{"compound": "Al2O3 (amorphous, 7.2 surface F per nm²)", "system": "Al atom (bonded to O and 2 C, and to F of the surface) of intact adsorbed AlMe2(OiPr), coverage 0.90 per nm²", "method": "r²SCAN ΔSCF on r²SCAN+rVV10 geometries", "remark": "not checked against measurements; one small patch, and a learned potential made the glass; the surface is metastable, as it has a lower form; a bond of the surface opens", "Al 2p3/2 binding energy shift vs. gaseous dimethylaluminum isopropoxide (reference Al bonded to O and 2 C) [eV]": 0.42, "initial-state part of the Al 2p3/2 shift (relative to Al bonded to O and 2 C in gaseous AlMe2(OiPr)) [eV]": 1.12, "ΔEFS, final-state contribution to the Al 2p3/2 BE shift relative to Al bonded to O and 2 C in gaseous DMAI [eV]": -0.70}